Computed values

## CdIn2Se4 in I-42m
r²SCAN+rVV10 results
formation energy: -0.71 eV per atom

## CaY2Al3Si3 in P-62m, no. 189
r²SCAN results
formation energy: -0.58 eV per atom

## CdCO3 (cadmium carbonate) in R3m, no. 160
r²SCAN results
formation energy: -1.36 eV per atom
lab value: CdCO3 (otavite, R-3c): formation enthalpy = -750.6 kJ/mol (298 K)

## La2YNi3Sn3 in C2/m, no. 12
r²SCAN results
formation energy: -0.62 eV per atom

## Na2Mn4CdP4 in Pmm2, no. 25
r²SCAN results
formation energy: -0.56 eV per atom

## VNiB2 in Pnma, no. 62
GGA-PBE results
formation energy: -0.53 eV per atom

## GdPdAs in P63mc, no. 186
r²SCAN results
formation energy: -1.27 eV per atom

## half-Heusler LiCaAs
r²SCAN+rVV10 results
formation energy: -1.13 eV per atom

## Na2PuF6 in P-3, no. 147
HSE results
formation energy: -3.42 eV per atom

## RaAcCuSe3 in Cmcm, no. 63
HSE results
formation energy: -1.79 eV per atom

## Ti3Ge in Pm-3m, no. 221
r²SCAN results
formation energy: -0.41 eV per atom

## TlMo3S3 in P63/m, no. 176
HSE results
formation energy: -0.66 eV per atom

## Mg3OsH6 in P63/mmc, no. 194
r²SCAN results
formation energy: -0.24 eV per atom

## InBr3 (indium(III) bromide) in C2/m, no. 12
GGA-PBE results
formation energy: -0.84 eV per atom

## YAg3O in P4/nmm, no. 129
r²SCAN results
formation energy: -1.31 eV per atom

## LuAcO3 in Imma
LDA results
formation energy: -3.78 eV per atom